First-principles data

compound; case; theory; remark; result
reaction CO* → C* + O* on Si-terminated C49-TiSi2(021) (axes a < c < b); -; optB88-vdW//rev-vdW-DF2; not checked against measurements; reaction energy (each species adsorbed separately) -1.78 eV
FSG (SiOF) with 7 at.% F (modeled as Si36F8O68); one HCl molecule, at one cell's lowest site, centred 3.23 Å from the nearest atom of the undisturbed glass, closest contact H to F 2.10 Å; r2SCAN on r2SCAN+rVV10 geometries; "not checked against measurements; the glass is a bond-switching model"; solution energy (from the free gas, negative if bound) -0.22 eV
α-quartz SiO2(0001) surface with 9.7 F atoms/nm²; etch step (*O)2SiF2 + CHF3(g) → (*O)SiF3 + *OCHF2 (CHF3 breaking the Si-O back bond), 1.44 nm² cell; r2SCAN+rVV10; so low a frequency is only rough; lower bound on the transition state's imaginary frequency 141 cm-1
pristine TiN(100); O atom (bonded to C, and to Ti of the surface) of intact adsorbed acetone, coverage 0.86 per nm²; r2SCAN ΔSCF on r2SCAN+rVV10 geometries; not checked against measurements; "core-level O 1s binding-energy shift (relative to O bonded to C in gaseous acetone, after adding the adsorbate-free surface's work function) -4.60 eV; initial-state part of the O 1s shift (relative to O bonded to C in gaseous acetone, after adding the adsorbate-free surface's work function) -0.95 eV; final-state (screening) part of the O 1s shift (relative to O bonded to C in gaseous acetone, after adding the adsorbate-free surface's work function) -3.65 eV"
gas-phase protolysis Ru(C2H5)Cp(CO)2 + HI → RuCpI(CO)2 + C2H6; -; transition-state theory with Eckart tunneling on r2SCAN-D4//ωB97X-D3(BJ); the same calculation in ωB97M-V missed its lab check on rates; "log10 of the rate constant in cm³ molecule⁻¹ s⁻¹ (100 °C, high-pressure limit) -21.3; log10 of the rate constant in cm³ molecule⁻¹ s⁻¹ (200 °C, high-pressure limit) -19.8; log10 of the rate constant in cm³ molecule⁻¹ s⁻¹ (300 °C, high-pressure limit) -18.8; log10 of the rate constant in cm³ molecule⁻¹ s⁻¹ (400 °C, high-pressure limit) -18.0"
bixbyite indium oxide; sodium-on-indium substitution, charge -1, spin 1/2, on the In site with 6 O at a mean 2.18 Å, about C1 symmetry, nucleus: In with 6 O at 2.15 to 2.22 Å, 4.54 Å from the atom with the most spin; PBEsol on HSE06 geometries; this charge is never the stable one; "quadrupole coupling eQVzz/h of ¹¹⁵In 146 MHz; net spin on the atom (in its Voronoi cell) 0.001 electrons"
an isolated pair of neutral O and Si atoms; lowest electronic state found, spin-unrestricted; scalar-relativistic Hartree-Fock; unlike r2SCAN's; net number of unpaired spins (0.8 Å apart) 2
In-substituted 4H-SiC (P63mc, 2.78% of C atoms replaced, dopant density 1.3×10²¹ cm⁻³); periodic array of neutral dopants, site beside 4 Si (hexagonal), at the undoped r2SCAN lattice, site symmetry 3m, no spin-orbit coupling; LAK on r2SCAN geometries; "not checked against measurements; another form is close in energy, and other methods may prefer it"; "calculated mean energy of the lowest minority-spin impurity band in the gap (above the valence band edge) 1.38 eV; calculated bottom of the lowest minority-spin impurity band in the gap (above the valence band edge) 1.26 eV; calculated top of the lowest minority-spin impurity band in the gap (above the valence band edge) 1.44 eV; filling of the lowest minority-spin impurity band in the gap 100 %; share on In of the lowest minority-spin impurity band in the gap 32 %; share on In's neighbors of the lowest minority-spin impurity band in the gap 27 %"